First-principles data

YCu4Ge2 (P4_2/mnm) was studied in r2SCAN meta-GGA, where its shortest Cu–Ge bond length equals 2.45 Å and its shortest Y–Ge bond length equals 2.95 Å.

ScRh2Ga (Fm-3m) was studied in r2SCAN meta-GGA, where its real dielectric function ε_1(633 nm) equals -1.7 and its Im(ε) at 633 nm equals 20.

K2TlBiCl6 (R3) was studied in r²SCAN+rVV10, where its shortest Bi–Cl bond length equals 2.71 Å, its shortest K–Cl bond length equals 3.08 Å and its shortest Tl–Cl bond length equals 3.08 Å.

BaZn3 (R-3m) was studied in r2SCAN meta-GGA, where its average volume per atom equals 24 Å^3/atom.

Within r²SCAN+rVV10, Li2PaBr6 (P-31m) is found to have an energy separation to the next valence band of the same spin of 2.36 eV and a depth of the opposite-spin valence-band top below the VBM of 2.37 eV.

Within r²SCAN+rVV10, BaPt2BiSb (P21/m) is found to have an unscreened Drude plasma energy of 4.01 eV, an unscreened plasma energy (minimum over polarisation directions) of 2.44 eV, a first (lowest) plasmon energy of 11.83 eV, a −ε_1/ε_2 at 633 nm of 0.08, a solar absorptance α_s (opaque) of 45 % and a daylight transmission at 10 nm thickness of 37 %.

Within r2SCAN meta-GGA, Mg3Cu8Ga (R3m) is found to have a reflectance trough wavelength of 670 nm and a reflectance at the dip of 68 %.

Within r2SCAN meta-GGA, PbCu3V2O8Cl2 (Ibam) is found to have a shortest V–O bond length of 1.69 Å, a shortest Cu–O bond length of 1.93 Å, a shortest Pb–O bond length of 2.62 Å and a shortest Cu–Cl bond length of 2.79 Å.

Within r2SCAN meta-GGA, Y2ZrGa9 (P4/mmm) is found to have a density of electronic states at ε_F of 0.33 per eV per atom.

Within r2SCAN meta-GGA, Ti5CoSb3 (P6_3/mcm) is found to have a magnitude of the Co spin magnetic moment with spin-orbit coupling of 1.45 μB.

Within r²SCAN+rVV10, FeTaTe2 (P21/c) is found to have a ⟨V_Bader⟩(Fe) of 12.4 Å3, a ⟨V_Bader⟩(Ta) of 15.4 Å3 and a ⟨V_Bader⟩(Te) of 33.1 Å3.

LiCdPaS4 (Imma) was studied in r2SCAN meta-GGA, where its ⟨V_Bader⟩(Li) equals 4.1 Å3, its ⟨V_Bader⟩(Cd) equals 16.8 Å3, its ⟨V_Bader⟩(Pa) equals 18.7 Å3 and its ⟨V_Bader⟩(S) equals 31.8 Å3.

C8H6Br2O (P2_12_12_1) was studied in r²SCAN+rVV10, where its hole effective mass along a equals 6.8 mₑ.

Pd2Se3 (Pbcn) was studied in r2SCAN meta-GGA, where its ⟨V_Bader⟩(Pd) equals 16.6 Å3 and its ⟨V_Bader⟩(Se) equals 21.8 Å3.

Within r²SCAN+rVV10, BaSr2MnSe4 (Cmcm) is found to have an elastic stiffness constant C11 of 83.9 GPa, an elastic stiffness constant C12 of 33.0 GPa, an elastic stiffness constant C13 of 22.3 GPa, an elastic stiffness constant C22 of 67.4 GPa, an elastic stiffness constant C23 of 28.3 GPa and an elastic stiffness constant C33 of 70.2 GPa.

Within r2SCAN meta-GGA, MgCd2O3 (P-3m1) is found to have an elastic stiffness constant C11 of 236 GPa, an elastic stiffness constant C12 of 103 GPa, an elastic stiffness constant C13 of 105 GPa, an elastic stiffness constant C33 of 269 GPa, an elastic stiffness constant C44 of 62.5 GPa and an elastic stiffness constant C14 of -3.0 GPa.

MoCrFe4 (F-43m) was studied in r2SCAN meta-GGA, where its 400–700 nm absorption cross section per volume of a sphere in water in the small-particle limit equals 11 μm²/μm³ and its 700–1350 nm absorption cross section per volume of a sphere in water in the small-particle limit equals 2.8 μm²/μm³.

Within r²SCAN+rVV10, Ho2NBr3 (C2/m) is found to have an enthalpy of formation of -2.1 eV/atom.

Within HSE06 hybrid DFT, Li2UPuBr8 (P2/m) is found to have a theoretical band gap of 1.6 eV.

Within r²SCAN+U, BaYbCo4O7 (Cc) is found to have a valence-band effective DOS at room temperature of 3.4e+20 per cm³, an energy separation to the next valence band of the same spin of 0.05 eV and a depth of the opposite-spin valence-band top below the VBM of 0.04 eV.

Within r2SCAN meta-GGA, CdGaON (Pca2_1) is found to have an elastic stiffness constant C11 of 227 GPa, an elastic stiffness constant C12 of 122 GPa, an elastic stiffness constant C13 of 93.6 GPa, an elastic stiffness constant C22 of 243 GPa, an elastic stiffness constant C23 of 103 GPa and an elastic stiffness constant C33 of 232 GPa.

Cu2CoGeSe4 (I-4) was studied in r2SCAN meta-GGA, where its magnetic moment per atom equals 0.0 μB/atom.

Sr5Se4S (I4/mmm) was studied in r²SCAN+SOC, where its bandgap (r2SCAN, SOC included) equals 2.52 eV.

SrCa2Au3 (P4/mmm) was studied in r2SCAN meta-GGA, where its shortest Ca–Au bond length equals 3.10 Å and its shortest Sr–Au bond length equals 3.31 Å.